First-principles data

compound, case, functional, remark, IIR per cell (E ⊥ surface) [km/mol]
(101) surface of α-cristobalite SiO2 with 4.9 Q³ silanols/nm², "band of the twist of CH2 bonded to C and N (mixed with the wag of CH2 bonded to two C; the higher in wavenumber of 2 such; one mode per cell) at the reacting site after the step O-H* + SiMe3(NC4H8) → O-SiMe2(NC4H8)* + CH4, supercell cross-section 1.6 nm²", DFT (PBEsol), not checked against measurements; the product may have lower forms, 0.8